At the rev-vdW-DF2 level, Sc-substituted NbSi<sub>2</sub>(10-12) (Si-terminated, one Si → Sc, site depth 4.1 Å) shows a height of Sc above the clean surface's top atoms of -4.04 Å, a displacement of Sc from the lattice site of 0.11 Å, a distance from Sc to the nearest Si of 2.69 Å, a distance from Sc to the nearest Nb of 2.80 Å, a Bader charge of Sc of 1.24 e and a largest displacement of a host atom of 0.32 Å.